{"compound": "Fe₃ZnAl₄", "space_group": "#123", "method": "r²SCAN", "3d-projected local density of states at the Fermi level per eV per iron atom": 0.81, "3d-projected local density of states at the Fermi level per eV per zinc atom": 0.015, "3p-projected local density of states at the Fermi level per eV per aluminum atom": 0.15}
{"compound": "Ti2CrAl", "space_group": "P4/mmm", "method": "r²SCAN", "3d-projected local density of states at the Fermi level per eV per titanium atom": 0.40, "3d-projected local density of states at the Fermi level per eV per chromium atom": 0.59, "3p-projected local density of states at the Fermi level per eV per aluminum atom": 0.11}
{"compound": "RhIrZn₂", "space_group": "#8", "method": "r²SCAN", "4d-projected local density of states at the Fermi level per eV per rhodium atom": 0.38, "5d-projected local density of states at the Fermi level per eV per iridium atom": 0.43, "3d-projected local density of states at the Fermi level per eV per zinc atom": 0.011}
{"compound": "Co₃NiAs₁₂", "space_group": "#148", "method": "r²SCAN", "3d-projected local density of states at the Fermi level per eV per cobalt atom": 0.53, "3d-projected local density of states at the Fermi level per eV per nickel atom": 0.71, "4s-projected local density of states at the Fermi level per eV per arsenic atom": 0.051, "4p-projected local density of states at the Fermi level per eV per arsenic atom": 0.14}
{"compound": "Ce₂AmN₃", "space_group": "#71", "method": "r²SCAN", "5d-projected local density of states at the Fermi level per eV per cerium atom": 0.17, "4f-projected local density of states at the Fermi level per eV per cerium atom": 2.41, "6d-projected local density of states at the Fermi level per eV per americium atom": 0.16, "5f-projected local density of states at the Fermi level per eV per americium atom": 1.40, "2p-projected local density of states at the Fermi level per eV per nitrogen atom": 0.065}
{"compound": "Mn₄Pt₁₅Sn", "space_group": "#123", "method": "r²SCAN", "3d-projected local density of states at the Fermi level per eV per manganese atom": 0.19, "5d-projected local density of states at the Fermi level per eV per platinum atom": 0.74, "5s-projected local density of states at the Fermi level per eV per tin atom": 0.10, "5p-projected local density of states at the Fermi level per eV per tin atom": 0.12}
{"compound": "Sr2ZnP", "space_group": "Amm2", "method": "r²SCAN+rVV10", "4d-projected local density of states at the Fermi level per eV per strontium atom": 0.41, "3d-projected local density of states at the Fermi level per eV per zinc atom": 0.005, "3p-projected local density of states at the Fermi level per eV per phosphorus atom": 0.047}
{"compound": "ScRhB₄", "space_group": "#65", "method": "r²SCAN", "3d-projected local density of states at the Fermi level per eV per scandium atom": 0.25, "4d-projected local density of states at the Fermi level per eV per rhodium atom": 0.38, "2p-projected local density of states at the Fermi level per eV per boron atom": 0.11}
{"compound": "Pb₂As₂Po₅", "space_group": "#164", "method": "r²SCAN+rVV10", "6s-projected local density of states at the Fermi level per eV per lead atom": 0.002, "6p-projected local density of states at the Fermi level per eV per lead atom": 0.001, "4s-projected local density of states at the Fermi level per eV per arsenic atom": 0.00, "4p-projected local density of states at the Fermi level per eV per arsenic atom": 0.002, "6p-projected local density of states at the Fermi level per eV per polonium atom": 0.006}
{"compound": "LaCu₅Al₇", "space_group": "#44", "method": "r²SCAN", "5d-projected local density of states at the Fermi level per eV per lanthanum atom": 0.54, "4f-projected local density of states at the Fermi level per eV per lanthanum atom": 0.090, "3d-projected local density of states at the Fermi level per eV per copper atom": 0.071, "3p-projected local density of states at the Fermi level per eV per aluminum atom": 0.21}
{"compound": "Sc₆C₂NS₂", "space_group": "#12", "method": "r²SCAN", "3d-projected local density of states at the Fermi level per eV per scandium atom": 0.42, "2p-projected local density of states at the Fermi level per eV per carbon atom": 0.044, "2p-projected local density of states at the Fermi level per eV per nitrogen atom": 0.020, "3p-projected local density of states at the Fermi level per eV per sulfur atom": 0.033}
{"compound": "TaW₇", "space_group": "#123", "method": "r²SCAN", "5d-projected local density of states at the Fermi level per eV per tantalum atom": 0.24, "5d-projected local density of states at the Fermi level per eV per tungsten atom": 0.26}
{"compound": "YPtSi", "space_group": "P-6m2", "method": "r²SCAN", "4d-projected local density of states at the Fermi level per eV per yttrium atom": 0.87, "5d-projected local density of states at the Fermi level per eV per platinum atom": 0.31, "3p-projected local density of states at the Fermi level per eV per silicon atom": 0.62}
{"compound": "Hf3Ni4As4", "space_group": "Pm", "method": "r²SCAN", "5d-projected local density of states at the Fermi level per eV per hafnium atom": 0.20, "3d-projected local density of states at the Fermi level per eV per nickel atom": 0.15, "4s-projected local density of states at the Fermi level per eV per arsenic atom": 0.006, "4p-projected local density of states at the Fermi level per eV per arsenic atom": 0.061}
{"compound": "AcCd₅", "space_group": "#191", "method": "r²SCAN", "6d-projected local density of states at the Fermi level per eV per actinium atom": 0.89, "5f-projected local density of states at the Fermi level per eV per actinium atom": 0.15, "4d-projected local density of states at the Fermi level per eV per cadmium atom": 0.006}
{"compound": "K₃Cd₄F₁₂", "space_group": "#204", "method": "r²SCAN", "4d-projected local density of states at the Fermi level per eV per cadmium atom": 0.40, "2p-projected local density of states at the Fermi level per eV per fluorine atom": 0.39}
{"compound": "La3PTe2", "space_group": "C2/c", "method": "r²SCAN+rVV10", "5d-projected local density of states at the Fermi level per eV per lanthanum atom": 0.72, "4f-projected local density of states at the Fermi level per eV per lanthanum atom": 0.12, "3p-projected local density of states at the Fermi level per eV per phosphorus atom": 0.061, "5s-projected local density of states at the Fermi level per eV per tellurium atom": 0.003, "5p-projected local density of states at the Fermi level per eV per tellurium atom": 0.062}
{"compound": "Li₁₅Pd₄", "space_group": "#220", "method": "r²SCAN", "4d-projected local density of states at the Fermi level per eV per palladium atom": 0.097}
{"compound": "CeW₂Si₂C", "space_group": "#123", "method": "r²SCAN", "5d-projected local density of states at the Fermi level per eV per cerium atom": 0.26, "4f-projected local density of states at the Fermi level per eV per cerium atom": 0.91, "5d-projected local density of states at the Fermi level per eV per tungsten atom": 0.44, "3p-projected local density of states at the Fermi level per eV per silicon atom": 0.12, "2p-projected local density of states at the Fermi level per eV per carbon atom": 0.11}
{"compound": "ScHfZn₄", "space_group": "#216", "method": "r²SCAN", "3d-projected local density of states at the Fermi level per eV per scandium atom": 0.98, "5d-projected local density of states at the Fermi level per eV per hafnium atom": 1.25, "3d-projected local density of states at the Fermi level per eV per zinc atom": 0.013}
{"compound": "Zr₅Si₂Te", "space_group": "#140", "method": "r²SCAN", "4d-projected local density of states at the Fermi level per eV per zirconium atom": 0.87, "3p-projected local density of states at the Fermi level per eV per silicon atom": 0.14, "5s-projected local density of states at the Fermi level per eV per tellurium atom": 0.014, "5p-projected local density of states at the Fermi level per eV per tellurium atom": 0.045}
{"compound": "Hf2Cu2Sn", "space_group": "P4/mbm", "method": "r²SCAN", "5d-projected local density of states at the Fermi level per eV per hafnium atom": 0.55, "3d-projected local density of states at the Fermi level per eV per copper atom": 0.088, "5s-projected local density of states at the Fermi level per eV per tin atom": 0.009, "5p-projected local density of states at the Fermi level per eV per tin atom": 0.070}
{"compound": "Y₈CN₃S₃", "space_group": "#166", "method": "r²SCAN", "4d-projected local density of states at the Fermi level per eV per yttrium atom": 0.54, "2p-projected local density of states at the Fermi level per eV per carbon atom": 0.037, "2p-projected local density of states at the Fermi level per eV per nitrogen atom": 0.056, "3p-projected local density of states at the Fermi level per eV per sulfur atom": 0.058}
{"compound": "SrLaMg₂Co", "space_group": "#123", "method": "r²SCAN", "4d-projected local density of states at the Fermi level per eV per strontium atom": 0.60, "5d-projected local density of states at the Fermi level per eV per lanthanum atom": 0.60, "4f-projected local density of states at the Fermi level per eV per lanthanum atom": 0.10, "3d-projected local density of states at the Fermi level per eV per cobalt atom": 0.42}